Calculations on CaZrAsPO$_{8}$ [No. 8] with MACE-MPA-0 (machine-learned potential) yield a V/N of 14.4 Å^3/atom.